DFT results

Sc6RuSn2 intermetallic (space group P-62m, hexagonal) by DFT (r2SCAN) => μ0M 0.056 T, Fermi-level spin polarization 33 %